Within HSE06, P on Si's site in Os2Si3 [Pbcn] (site 8d at 0.13 0.4 0.4) is found to have an E(0/+) - E_VBM of 1.42 eV and an E_CBM - E(0/+) of 0.00 eV.

Within r2SCAN with HSE06 band edges, Al replacing Sn in inverse spinel Mg2O4Sn [Imma, No. 74] (remark: further charges may be stable) is found to have a photoluminescence linewidth at room temperature for recombination of a conduction-band electron with the defect in charge state 0 of 0.72 eV.

The (10-11) surface plane of Ag2BaP2Sr [P-3m1, No. 164] (terminated by a half layer of Sr, with Ag beneath) was studied in r2SCAN+rVV10, where its isotropic surface stress f (tensile positive) equals 0.1 N/m.

The neutral Sc vacancy in C4RuSc3 [Immm, No. 71] (under Sc-rich growth conditions, 2a site at x = 0, y = 0, z = 0) was studied in r²SCAN, where its formation energy equals 4.24 eV.

The N vacancy in CuAu-ordered AlGaN2 was studied in DD-RSH-CAM, where its E(2+/3+) - E_VBM equals 0.93 eV, its E_CBM - E(2+/3+) equals 3.87 eV, its E(+/2+) - E_VBM equals 1.10 eV, its E_CBM - E(+/2+) equals 3.69 eV, its E(0/+) - E_VBM equals 4.11 eV and its E_CBM - E(0/+) equals 0.69 eV.

Within r2SCAN+rVV10, GaSnBiTe [R3m] is found to have a layer thickness between outermost atomic planes of 5.22 Å, a lattice strain on going from bulk to free-standing monolayer of -0.5 %, an interlayer d-spacing of the bulk of 8.51 Å and a shortest interlayer contact of 4.12 Å.

Within r2SCAN with HSE06 band edges, the S vacancy in La4O7S3Si2 [I4_1/amd, No. 141] (4a site at (0, 0.75, 0.12)) (remark: further charges may be stable) is found to have a ZPL for capture of a valence-band hole (initial charge state +1) of 2.50 eV, a Franck–Condon relaxation energy on hole trapping by the +1 charge state of 0.72 eV, an average phonon energy for hole capture in charge state +1 of 42 meV, a lower bound on the Huang–Rhys factor S for hole capture in charge state +1 of 17.1, a classical activation barrier to radiationless hole capture at a centre of charge +1 of 1.11 eV and a PL peak position for radiative hole capture by the +1 charge state of 1.78 eV.

A B–N defect pair (B_Si–N_O) in HfO4Si [I4_1/amd, No. 141] was studied in PBE0 (remark: B_Si–N_O(+4) has rearranged away from the named sites), where its E(3+/4+) - E_VBM equals 1.48 eV.